DFT results

compound & symmetry & case & theory & remark & result \\
\hline
(010) 180° domain wall in orthorhombic Pca21 ZrO$_{2}$ & - & with the tetragonal pattern reversed and the polar layers shifted by half a cell, strained across the polar axis by -3% along a and 0% along b & LDA on r2SCAN+rVV10 geometries & not checked against measurements & domain wall energy 269.4 mJ/m² \\
the aqueous cleavage of the Si-H bond of Si(OSiH3)3-H (a cluster model of silicon's native oxide) by HF2⁻ with NH4⁺ & - & 3 further explicit waters, etchant at 1 mol/L, its parts already together, associative path & LC-ωPBE-D3(BJ)/SMD//B3LYP-D4 & this method missed its lab check & ΔG‡ at 25 °C (maximum rise in G from the reactants or any prior minimum) 81.2 kJ/mol; log10 k (Eyring, per bond, k in s⁻¹, 25 °C, 1 M preassociated etchant) -1.4 \\
wurtzite gallium(III) nitride & - & tungsten interstitial defect ($\mathrm{W_{i}}$), net spin 1 μB at charge +1 and 0 μB at charge 0 & r2SCAN & the same atoms are lower as another defect; such values missed their lab check & emission bandwidth at 0 K for hole capture by a center of charge 0 0.34 eV \\
monoclinic HfO2 & P21/c & interstitial Ti, charge -1, spin 1/2, about C1 symmetry, nucleus: Ti with 6 O at 2.05 to 2.64 Å and 3 Hf at 2.51 to 2.79 Å, part of the defect and with the most spin & HSE06 & transition-metal guests' couplings missed their lab check; much of the isotropic part may be the PAW potential's error; the orbital term is left out, and may be large & smallest-magnitude principal value of the ⁴⁷Ti hyperfine tensor -1.12 MHz; intermediate-magnitude principal value of the ⁴⁷Ti hyperfine tensor -10.5 MHz; ⁴⁷Ti principal hyperfine coupling constant (largest in magnitude) -37.5 MHz; a$_{iso}$^core(⁴⁷Ti) 20.9 MHz \\
atomic Br adsorbed on Si-terminated C49-TiSi2(021) (axes a < c < b) & - & - & detailed balance with unit sticking on r2SCAN+rVV10//rev-vdW-DF2 & the same calculation in rev-vdW-DF2 missed its lab check on binding energies & log10 of the desorption rate constant in s⁻¹ at 200 °C -21.6; log10 of the desorption rate constant in s⁻¹ at 300 °C -15.3; log10 of the desorption rate constant in s⁻¹ at 400 °C -10.9 \\
Si–O bond cleavage at Si(OH)$_{2}$-O in the Si(OH)$_{2}$O(SiH$_{2}$O) ring (a cluster model of strained SiO$_{2}$) by H$_{3}$PO$_{4}$ in aqueous solution & - & 3 further explicit waters, etchant at 1 mol/L, an alternative to the lowest path found, associative path & ωB97M-V/SMD//B3LYP-D4 & this method missed its lab check & ΔG‡ at 25 °C (maximum rise in G from the reactants or any prior minimum) 37.2 kJ/mol \\
adsorbate-free CoSi$_{2}$(111) slab with a Si–Co–Si surface trilayer & - & etch step CH3Cl(g) → CH3 (on 1 Si) + Cl (on 1 Si) (CH3Cl breaking its C-Cl bond), 1.10 nm² cell & r2SCAN+rVV10 & not checked against measurements & E$_{ads}$ of the reactant prior to reaction (more negative = stronger binding) -0.32 eV; ΔE$_{rxn}$ (separated reactants → product) -2.15 eV \\
Al8Mo3 & C2/m & interstitial Mo, in an open site, not as a dumbbell, lowest such form found, cell with β = 101° & RPBE + dilute-defect thermodynamics with r2SCAN vibrations & not checked against measurements & log10 c$_{eq}$ (per lattice site) at 400 °C, stoichiometric composition -35.9; log₁₀ of the thermal-equilibrium defect concentration per lattice site at 400 °C for an 0.2 at.% Al excess -43.0; log₁₀ of the thermal-equilibrium defect concentration per lattice site at 400 °C for an 0.2 at.% Mo excess -29.6 \\